First-principles data

formula & space group & case & functional & result \\
\hline
Ni4Cu3Al7 & Amm2 & cadmium-for-copper substitution (Cd(Cu)) (site 2 of 3), 16.7% Cd doping & r²SCAN & lattice parameter a 2.942 Å; b lattice parameter 4.135 Å; length of lattice vector c 28.93 Å; average nearest-neighbor distance at the 14-coordinate dopant site 2.765 Å; change in cell volume per atom 3.132 % \\
Cu2HgSiSe2Te2 & C2 & I substituting for Se, 1 in 8 & r²SCAN & lattice parameter a 12.69 Å; b lattice parameter 6.077 Å; length of lattice vector c 6.056 Å; average nearest-neighbor distance at the 4-coordinate dopant site 2.882 Å; change in cell volume per atom 2.819 % \\
Ca3Mg3In2 & P-62m & - & r²SCAN & lattice parameter a 7.997 Å; length of lattice vector c 4.256 Å; mass per unit volume 2.978 g cm⁻³; avg. NN distance rNN 3.169 Å; minimum interatomic distance 3.131 Å \\
silicon dioxide (SiO2) & Ama2 & nitrogen-for-oxygen substitution (N(O)) (site 3 of 3), 1 out of 24 & HSE06 & lattice parameter a 8.374 Å; b lattice parameter 8.861 Å; length of lattice vector c 5.054 Å; average nearest-neighbor distance at the 2-coordinate dopant site 1.703 Å; change in cell volume per atom 0.639 % \\
WMoSeTe3 & Pmm2 & bromine-for-tellurium substitution (Br(Te)) (site 1 of 3), 1 out of 12 & r²SCAN+rVV10 & lattice parameter a 3.468 Å; b lattice parameter 13.87 Å; length of lattice vector c 6.039 Å; average nearest-neighbor distance at the 3-coordinate dopant site 2.646 Å; change in cell volume per atom -1.084 % \\
HfZr5N3 & Cmmm & - & r²SCAN & lattice parameter a 7.662 Å; b lattice parameter 22.85 Å; length of lattice vector c 3.292 Å \\
niobium subcarbide (Nb2C) & P-3m1 & sodium-for-niobium substitution (Na(Nb)), 1 out of 18 & r²SCAN & lattice parameter a 3.141 Å; length of lattice vector c 4.985 Å; average nearest-neighbor distance at the 3-coordinate dopant site 2.379 Å; change in cell volume per atom 0.626 % \\
ScAgZrS4 & Imma & - & r²SCAN & lattice parameter a 7.593 Å; b lattice parameter 7.597 Å; length of lattice vector c 10.73 Å \\
sodium bisulfide (NaHS) & R3m & antimony-for-sulfur substitution (Sb(S)), 1 out of 12 & r²SCAN & lattice parameter a 4.479 Å; length of lattice vector c 9.145 Å; average distance from the dopant site to its nearest neighbor 1.711 Å; change in cell volume per atom 4.132 % \\
ScIn2AlN4 & P2/m & germanium-for-aluminum substitution (Ge(Al)), 1 out of 4 & r²SCAN & lattice parameter a 5.509 Å; b lattice parameter 3.190 Å; length of lattice vector c 5.526 Å; average nearest-neighbor distance at the 6-coordinate dopant site 2.206 Å; change in cell volume per atom 1.504 % \\
Pd5Au6 & C2/m & - & PBEsol & lattice parameter a 14.61 Å; b lattice parameter 10.44 Å; length of lattice vector c 7.506 Å \\
kesterite-type CZGS & - & palladium-for-copper substitution (Pd(Cu)) (site 1 of 2), 1 out of 8 & r²SCAN & lattice parameter a 5.303 Å; length of lattice vector c 10.64 Å; average nearest-neighbor distance at the 4-coordinate dopant site 2.377 Å; change in cell volume per atom 0.890 % \\
AgAl6 & I4/mmm & - & r²SCAN & lattice parameter a 2.860 Å; length of lattice vector c 27.56 Å; mass per unit volume 3.974 g cm⁻³; avg. NN distance rNN 2.816 Å; minimum interatomic distance 2.801 Å \\
NbMo5Ir2 & P-4m2 & - & r²SCAN & lattice parameter a 4.994 Å; length of lattice vector c 5.004 Å \\
Si8C7Ge & Amm2 & nitrogen-for-carbon substitution (N(C)) (site 1 of 4), 1 out of 14 & r²SCAN & lattice parameter a 6.388 Å; b lattice parameter 6.365 Å; length of lattice vector c 8.932 Å; average nearest-neighbor distance at the 4-coordinate dopant site 1.945 Å; change in cell volume per atom -0.751 % \\
chalcopyrite silver aluminum disulfide & - & antimony-for-silver substitution (Sb(Ag)), 1 out of 10 & r²SCAN & lattice parameter a 5.805 Å; length of lattice vector c 10.24 Å; change in cell volume per atom 1.579 % \\